Calculated properties

1. thallium diffusion via the Si¹⁺-O-Si⁴⁺ pathway in Si(110)/SiO2 interface model A (across path 34, ∠Si-O-Si = 164°) at a strain of -7.5%: PET-MAD (a learned potential) formation energy relative to the atom in crystalline Si 2.36 eV, energy change in the hop 0.292 eV
2. Σ5 (100) twist grain boundary in Cu with C at interstitial site 1 and substitutional S at the tight site: PET-MAD (a learned potential) segregation energy per defect -0.506 eV, boundary energy 0.312 J/m², excess volume 0.814 Å
3. Rn hopping along O-Si⁴⁺-O in large amorphous SiO2, model A (around 60: Si-O-Si 125° and 125°): HSE06 (VASP, on a learned potential's structure) formation energy relative to the atom in crystalline Si -7.23 eV, energy change in the hop 0.203 eV
4. O adsorbed on monolayer Al on Ta(110): HSE06 (our DFT code) O adsorption energy at 1/4 ML -4.57 eV, change in work function at 1/4 ML -0.16 eV
5. oxygen on a monolayer of Pt on Au(111) at -2% strain: the mean of r²SCAN and BEEF-vdW O adsorption energy at 1/4 ML -1.26 eV, O adsorption energy from 1/4 to 1/2 ML -0.678 eV, O adsorption energy from 1/2 to 1 ML 0.629 eV, change in work function at 1/4 ML -0.11 eV, upright O vibration at 1/4 ML 423 cm⁻¹, energy of swapping the top two layers under oxygen 0.39 eV/atom
6. Ge migration along the O-Si⁴⁺-O path at the Si(110)/SiO2 interface (model D, around site 28, Si-O-Si angles 158° and 135°): HSE06 hybrid DFT formation energy relative to the atom in crystalline Si 4.59 eV, energy change in the hop -0.729 eV, migration barrier 0.274 eV
7. a Σ17(410) grain boundary in Ir, second form, with Cl in hole 1 and Cl for its roomy atom: PET-MAD (a learned potential) segregation energy per defect -3.08 eV, excess volume 1.63 Å
8. a-Ti0.50(Si,Ge)0.50/Si0.5Ge0.5 (contact sample 6, dopant: P on Ge, plane 4, site 3, NN: 1 Ge, 3 Si): HSE06 (VASP, unrelaxed) segregation energy from the bulk -0.509 eV, shift of the electron barrier -0.754 eV
9. oxygen on the (111) face of lead: r²SCAN (VASP, free layers: 2, layers: 4) O adsorption energy at 1/4 ML -1.38 eV, O adsorption energy from 1/4 to 1/2 ML -1.40 eV, O adsorption energy from 1/2 to 1 ML -1.61 eV, upright O vibration at 1/4 ML 289 cm⁻¹
10. substitutional arsenic impurity at the a-Ti0.50(Si,Ge)0.50-on-Si0.5Ge0.5 contact (sample 11, atomic plane 1, Si site 2, first shell of 2 Ge and 2 Si): a tunnelling model on r²SCAN (VASP, relaxed) log10 of the contact resistivity in Ω cm² -9.32
11. oxygen adsorbed on Ag(111) after dosing 30 L O2 at 400 K: kinetic Monte Carlo on the mean of r²SCAN and BEEF-vdW (remark: a saddle wasn't confirmed) oxygen coverage 0.00 ML
12. Se-doped a-Ti0.50Si0.50/Si contact (wide sample 1, dopant on Si site 4 in the film, next to 3 Ti + 3 Si): PET-MAD (a learned potential, unrelaxed) segregation energy from the bulk -1.23 eV
13. P jump from Si³⁺ to Si⁴⁺ via bridging O in amorphous SiO2 with an O vacancy (across bridge 1, ∠Si–O–Si = 115°): HSE06 hybrid DFT formation energy relative to the atom in crystalline Si 2.32 eV, energy change in the hop 0.247 eV, migration barrier 1.61 eV
14. Σ5(210) boundary in cobalt modeled in a 4-fold cell with an interstitial sulfur impurity at site 1: PET-OMATPES (a learned potential) segregation energy per defect -1.98 eV, boundary energy 0.923 J/m², excess volume 0.442 Å
15. a-Co0.50Si0.50/Si (contact sample 2, dopant: Sb_Si, plane 3, site 1, NN: 4 Si): r2SCAN meta-GGA volume added by the dopant 7.93 Å³, energy left once the dopant is taken out 0.00056 eV, volume change left once the dopant is taken out, in size 0.43 Å³
16. Ge hopping along Si³⁺-NH(for O)-Ge(for Si⁴⁺) at a Si(110)/SiO2 interface, model C (across 3: Si-O-Si 130°) at +1.0% strain: PET-MAD (a learned potential) formation energy relative to the atom in crystalline Si 4.10 eV, energy change in the hop -1.31 eV